Simulation summary

A 2D form of Ge₂BiSb₃Te₈ (+2.25% in-plane biaxial strain) was studied in DFT-PBE, where its energy relative to the unstrained cell equals 6.912 meV/atom and its mean in-plane stress, positive in tension equals 2.119 N/m.
Within PBE+D2, ordered AlTe₀.₂₅Se₀.₅S₀.₂₅ (space group P3m1, #156) (under biaxial strain of -1.5% in the (0001) plane) is found to have an energy relative to the unstrained cell of 4.232 meV/atom and a mean in-plane stress, positive in tension of -1.839 GPa.